{"compound": "(101) face of α-cristobalite (SiO₂) bearing 4.9 single silanols (≡Si–OH) per square nanometre", "system": "reaction O-InEt2* + H2O → O-InEt(OH)* + C2H6 (co-reactant's ligand exchange; following O-H* + InEt3 → O-InEt2* + C2H6; the grafted In is bonded to one O and one OH of the surface), 1.63 nm² cell", "method": "r2SCAN+rVV10", "In-O distance at the transition state (a bond that the reaction forms) [Å]": 2.18, "H-O distance at the transition state (a bond that the reaction forms) [Å]": 1.49, "H-C distance at the transition state (a bond that the reaction forms) [Å]": 1.39, "O-H distance at the transition state (a bond that the reaction breaks, shorter of two) [Å]": 1.03, "O-H distance at the transition state (a bond that the reaction breaks, longer of two) [Å]": 1.28, "In-C distance at the transition state (a bond that the reaction breaks) [Å]": 2.35}
{"compound": "hydroxylated β-Ga₂O₃(010) with a terminal-OH coverage of 5.8 per nm² and a bridging-OH coverage of 5.8 per nm²", "system": "reaction O-InEt2* + H2O → O-InEt(OH)* + C2H6 (co-reactant's ligand exchange; following O-H* + InEt3 → O-InEt2* + C2H6; the grafted In is bonded to one O and two OH of the surface), 1.37 nm² cell", "method": "r2SCAN+rVV10", "remark": "the saddle covers only a later part of the step", "In-O distance at the transition state (a bond that the reaction forms) [Å]": 2.37, "H-O distance at the transition state (a bond that the reaction forms) [Å]": 0.97, "H-C distance at the transition state (a bond that the reaction forms) [Å]": 1.37, "O-H distance at the transition state (a bond that the reaction breaks, shorter of two) [Å]": 1.28, "O-H distance at the transition state (a bond that the reaction breaks, longer of two) [Å]": 2.99, "In-C distance at the transition state (a bond that the reaction breaks) [Å]": 2.39}